DFT results

Crystal; Case; Method; Remark; Result
clean copper (111) surface; reaction CoCp(CO)2 → Co(CO)2* + C5H5* (CoCp(CO)2 = dicarbonyl(cyclopentadienyl)cobalt), A = 0.88 nm², P = 10 Pa; transition-state theory on optB88-vdW//r2SCAN+rVV10; "r2SCAN+rVV10 missed its lab check on sticking probabilities; a lower path may exist; a structure isn't fully relaxed; its electronic state is in doubt; the path was followed in a higher electronic state; the saddle may be that of another motion; with estimated vibrations"; log10 of the rate constant of the reaction from the adsorbed state in s⁻¹ (250 °C) 7.8
aminated m-HfO2(001) (3.8 μ-NH2 and 3.8 μ-OH per nm²); "HfCl4 adsorbed on a full inhibitor layer of butanethiol (bound by BuSH + NH2* → C4H9S* + NH3; 3.8 per nm²), A = 1.06 nm², P = 10 Pa"; transition-state theory on HSE06-D3(BJ)//r2SCAN+rVV10; "not checked against measurements; the slab has a lower form; with estimated vibrations"; log10 of the equilibrium fractional coverage by the intact molecule, ignoring reactions (250 °C) -9.2
a-SiO2 with an OH site density of 4.1 sites/nm²; "reaction O-H* + SiH2I2 → O-SiHI2* + H2 at a full inhibitor layer of (dimethylamino)trimethylsilane (bound by SiMe3(NMe2) + H* → SiC3H9* + C2H7N; 2.8 per nm²), less one molecule per cell,, A = 1.45 nm², P = 10 Pa"; transition-state theory on HSE06-D3(BJ)//r2SCAN+rVV10; "not checked against measurements; a higher saddle may lie on the way; an unconfirmed saddle; one patch of a glass that a learned potential made; the slab has a lower form; with estimated vibrations"; log10 of the rate constant of the reaction from the adsorbed state in s⁻¹ (400 °C) -1.5
clean TiN(100); "tricarbonyl(trimethylenemethane)ruthenium adsorbed on a full inhibitor layer of phenol (bound by phenol → C6H5O* + ½ H2; 5.6 per nm²), less one molecule per cell,, cell footprint 1.78 nm²"; transition-state theory on optB88-vdW//r2SCAN+rVV10; "not checked against measurements; with estimated vibrations"; "Arrhenius activation energy of molecular desorption (250 °C) 0.80 eV; log10 of the rate constant of molecular desorption in s⁻¹ (150 °C) 8.1; log10 of the rate constant of molecular desorption in s⁻¹ (250 °C) 9.9; log10 of the rate constant of molecular desorption in s⁻¹ (350 °C) 11.1"
amorphous Si3N4, surface groups: 4.3 NH2/nm² + 4.3 NH/nm²; reaction N-H* + Ru(acac)2(CO)2 → N-Ru(acac)(CO)2* + Hacac (Ru(acac)2(CO)2 = bis(acetylacetonato)dicarbonylruthenium), cell footprint 2.33 nm²; ωB97M-V//r2SCAN+rVV10; "r2SCAN+rVV10 missed its lab check on barriers; its edge-sharing tetrahedra may be unusually reactive; one patch of a glass that a learned potential made; the saddle may be that of another motion; the slab has a lower form"; "activation barrier (from the adsorbed state) 1.43 eV; transition-state energy (relative to the separated reactants) 0.25 eV"
hydroxylated m-ZrO2(-111) slab carrying 4.5 bridging OH per nm²; "reaction O-H* + MoCl5 → O-MoCl4* + HCl at a full inhibitor layer of ethanol (bound by EtOH + OH* → C2H5O* + H2O; 4.5 per nm²), less one molecule per cell,, cell footprint 1.33 nm²"; optB88-vdW//r2SCAN+rVV10; not checked against measurements; "transition-state energy (relative to the separated reactants) -1.64 eV; activation barrier (from the adsorbed state) 0.13 eV; shift of the transition-state energy by the inhibitor (inhibited less uninhibited surface, each at its best site) 0.23 eV; reaction energy (from the separated reactants to the adsorbed products) -2.25 eV; reaction energy (from the separated reactants to the separated products) -1.82 eV"
hydroxylated rutile SnO2(110), with 4.7 terminal OH and 4.7 bridging OH per nm²; reaction O-H* + MoCl5 → O-MoCl4* + HCl, A = 1.29 nm², P = 10 Pa; transition-state theory on r2SCAN+rVV10; "this method missed its lab check on sticking probabilities; includes a surface proton's move; other bonds change too; sensitive to the slab's thickness; the saddle may be that of another motion"; "Arrhenius activation energy of the reaction from the adsorbed state (250 °C) 0.77 eV; log10 of the prefactor of the reaction from the adsorbed state in s⁻¹ (250 °C) 13.3; log10 of the rate constant of the reaction from the adsorbed state in s⁻¹ (250 °C) 5.9"
clean tungsten (110) surface; "reaction MoO2Cl2 → MoO2Cl2* (between the inhibitors) at a full inhibitor layer of butanethiol (bound by BuSH → C4H9S* + ½ H2; 6.1 per nm²), less one molecule per cell,, cell footprint 1.48 nm²"; optB88-vdW//r2SCAN+rVV10; "not checked against measurements; the inhibitors move aside, over an unknown barrier; the reference layer relaxed to a lower form"; reaction energy (from the separated reactants to the adsorbed products) -4.09 eV